When AlMeCl2 adsorbed on bare RuAl(110) (coverage 1.00 per nm², reacted: split into AlCH3Cl (on Ru) and Cl (on Al and Ru), 1 Al-Cl bond opened) is calculated with r2SCAN+rVV10 (remark: this method missed its lab check; counts from the monomer, though the vapour can be largely dimers; other products may be lower), the reaction energy for chemisorption from the gas, with reaction at the surface (negative = exothermic) is -2.58 eV.
We ran rev-vdW-DF2 on SiI4 on the bare cobalt (0001) surface (coverage 1.19 per nm², reacted: split into Si (on Co) and 4 × I (on Co), 4 I-Si bonds opened) (remark: the same calculation in r2SCAN+rVV10 missed its lab check) and found that its reaction energy for chemisorption from the gas, with reaction at the surface (negative = exothermic) is -5.84 eV.
When InMe3 adsorbed on bare Cu(111) (coverage 1.14 per nm², reacted: split into InCH3 (on Cu) and 2 × CH3 (on Cu), 2 In-C bonds opened) is calculated with rev-vdW-DF2 (remark: the same calculation in r2SCAN+rVV10 missed its lab check; other products may be lower), the reaction energy for chemisorption from the gas, with reaction at the surface (negative = exothermic) is -1.38 eV.
When Hf(OEt)4 adsorbed on dried amorphous SiO2, with strained, exposed Si and 1.4 free OH per nm² (coverage 0.34 per nm², reacted: split into HfC6H15O3 (on O and Si) and C2H5O (on Si), 1 Hf-O bond opened) is calculated with r2SCAN+rVV10 (remark: this method missed its lab check; one small patch, and a learned potential made the glass; counts from the monomer, though the vapour can be largely dimers; the surface is metastable, as it has a lower form; other products may be lower), the reaction energy for chemisorption from the gas, with reaction at the surface (negative = exothermic) is -5.61 eV.
We ran HSE06-D3//r2SCAN+rVV10 on H2Se adsorbed on bare Ge(100), with buckled dimers (p(2×2)) (coverage 0.78 per nm², reacted: split into SeH (on Ge) and H (on Ge), 1 Se-H bond opened) (remark: the same calculation in r2SCAN+rVV10 missed its lab check; other products may be lower) and found that its reaction energy for chemisorption from the gas, with reaction at the surface (negative = exothermic) is -1.78 eV.
When SiH4 on the bare nickel (100) surface (coverage 1.04 per nm², reacted: split into SiH (on Ni) and 3 × H (on Ni), 3 Si-H bonds opened) is calculated with r2SCAN+rVV10 (remark: this method missed its lab check), the reaction energy for chemisorption from the gas, with reaction at the surface (negative = exothermic) is -3.45 eV.
We ran rev-vdW-DF2//r2SCAN+rVV10 on MoO2Cl2 on unpassivated amorphous InGaZnO4 (coverage 0.86 per nm², reacted: split into MoO2Cl (on Ga and O) and Cl (on Zn), 1 Mo-Cl bond opened) (remark: not checked against measurements; one small patch, and a learned potential made the glass; other products may be lower) and found that its reaction energy for chemisorption from the gas, with reaction at the surface (negative = exothermic) is -2.80 eV.
When N2O on an initially clean (010) face of NiSi, orthorhombic Pnma cell, shortest axis b (coverage 0.89 per nm², reacted: split into N2 (on Ni) and O (on Si), 1 N-O bond opened) is calculated with r2SCAN+rVV10 (remark: not checked against measurements; the thin slab distorts; the surface is metastable, as it has a lower form; other products may be lower), the reaction energy for chemisorption from the gas, with reaction at the surface (negative = exothermic) is -4.75 eV.